Simulation summary

At the sX-LDA level, the (001) surface of SrP2 in P21/c (5.9 Å film) shows an ionization energy of 3.92 eV.
At the r2SCAN level, a (0 1 0)-oriented MgCdHgS₃ surface in Imm2, no. 44 (10.3 Å thin film) shows an ionization energy of 6.06 eV.
At the r²SCAN+SOC level, a neutral zirconium vacancy (6-fold site) in Zr₅GaSn₂ in C2/c, no. 15 (relative to the pure elements, supercell of 32 atoms) (remark: doubtful: it includes the strain energy of another functional's geometry) shows a formation energy of 2.31 eV.
At the vdW-DF-cx level, a (10-10)-oriented LaRuIn surface in P-62m, no. 189 (12.9 Å thin film) (remark: doubtful: it includes the strain energy of another functional's geometry) shows a surface energy of 1.44 J/m².
At the r2SCAN level, a (10-10)-oriented Ti₂Rh₃Cu surface in P-3m1, no. 164 (7.4 Å thin film) shows a surface energy of 2.42 J/m².
At the HSE06 level, a (1 1 0)-oriented TaCu surface in P4/nmm, no. 129 (7.9 Å thin film) shows a work function of 4.32 eV.
According to PBEsol, ordered Mg₀.₄Cd₀.₆S₀.₂Te₀.₈ in Imm2, no. 44 has a bulk modulus of 42 GPa.
At the PET-MAD-S 1.6 (machine-learned potential) level, ScGa₂F₉ in P-3m1, no. 164 shows a shear modulus (Hill average) of 52.97 GPa, a Young's modulus (Hill average) of 137.4 GPa, a highest zone-centre vibration of the computed cell of 692.6 cm⁻¹, a Poisson's ratio (Hill average) of 0.297, a longitudinal speed of sound in a polycrystal of 7.302 km/s and a transverse speed of sound in a polycrystal of 3.923 km/s.
At the r2SCAN level, Te substituting for Mg in zinc-blende MgSe in F-43m (1 in 27) shows a lattice constant a of 5.974 Å, a mean distance from the doped site to its 4 nearest neighbours of 2.950 Å and a change in volume per atom of 1.351 %.
At the HSE06 level, a ruthenium dopant on an iron site in FeSb₄ in C2, no. 5 (sublattice concentration 1/6) shows a substitution energy of -1.99 eV.
According to r²SCAN+rVV10, a zinc dopant on an indium site in In₂MnZr₂S₆ in C2/m, no. 12 (sublattice concentration 1/6) (remark: not the ground state) has a net spin moment of the cell of 14 μB and a largest spin moment on one atom of 4.426 μB.
At the r²SCAN+SOC level, TiIn2 in Cmmm shows a volume of 20.2 Å³ per atom.
According to HSE06, a (1 1 0)-oriented MoPt₂ surface in Immm, no. 71 (11.3 Å thin film) (remark: doubtful: it includes the strain energy of another functional's geometry) has a surface energy of 2.29 J/m².
At the mBEEF level, a (1 1 0)-oriented MoNiB₂ surface in P2₁/m, no. 11 (11.6 Å thin film) shows a density of states within about 0.2 eV of the Fermi level of 0.412 states/eV per atom.
At the r2SCAN level, a (100)-oriented film of WCo₃ (thickness ≈ 8 Å, indexed as {0001} in the underlying hexagonal cell) shows a calculated band gap of 0.00 eV.
At the PBEsol level, a (0 1 0)-oriented ordered Cd₀.₅Hg₀.₅Se₀.₅Te₀.₅ surface in Pmc2₁, no. 26 (7.7 Å thin film) shows an ionization energy of 5.01 eV.